{"formula": "Cs2 H1 Na1", "sg": "R-3m, rhombohedral", "xc": "HSE", "calculated bandgap [eV]": 0.00}
{"formula": "Ba2 Bi1 In1 Se5", "sg": "Cmc2_1, orthorhombic", "xc": "G₀W₀@r2SCAN (with r2SCAN's spin-orbit coupling added)", "calculated Eg^dir (G0W0+SOC) [eV]": 2.23, "calculated energy difference between the lowest direct and fundamental quasiparticle gaps (G₀W₀ including spin–orbit coupling) [eV]": 0.26}